| compound | space group | system | method | remark | a_iso(²⁷Al) [MHz] | ²⁷Al anisotropic hyperfine constant b (A∥ = a + 2b) [MHz] |
|---|---|---|---|---|---|---|
| wurtzite AlN | P6_3mc | defect pair of Zn substituting for Al and Be substituting for Al, charge +1, spin 3/2, about Cs symmetry, nucleus: Al with 4 N at 1.87 to 1.92 Å, 3.79 Å from the atom with the most spin, mean of 2 alike | r2SCAN on HSE06 geometries | a lower, rearranged state exists; a state with opposed spins is lower; the ground state is unsure; the isotropic part lacks core polarization | -8.14 | 0.28 |